Task: estimate the HSE06 result for nitrogen vacancy near the interface of (1-100)-oriented GaN with SiO2 (1.7 Å deep in GaN, measured from interface 1, 4-fold coordinated by Ga) (remark: one site in one model; one charge is only metastable; the defect moves or rebonds away from this site; this method missed its lab check; includes rebonding).
Answer: vertical trap level above EV of GaN, charge state 0 → +1 1.86 eV, ionic relaxation energy in charge state +1 after a vertical transition from charge state 0 2.10 eV and mass-weighted displacement ΔQ between charge states +1 and 0 11.9 amu^½ Å